First-principles data

| Formula | Space group | Functional | Total magnetic moment per atom [μB/atom] |
|---|---|---|---|
| monoclinic Bi2CuPtO6 (bismuth copper platinum oxide) | P2_1/c | r2SCAN+U | 0.00 |